First-principles data

C2/m Pt3Si (10-1) deposited on Im-3m Mo (110) by r2SCAN+rVV10 => work per unit area to separate the interface into two free surfaces 4.02 J m-2, minimum distance across the interface d_min 2.38 angstrom, interfacial contact potential 0.46 eV
P42/mnm TaO2 (110) deposited on Pnma Sr3SiO (010) by r2SCAN+rVV10 (remark: this method failed a lab check: work of separation) => work per unit area to separate the interface into two free surfaces 2.08 J m-2